formula, symmetry, method, theoretical E_g^dir [eV]
BaSeO4, P21/c, r2SCAN, 4.87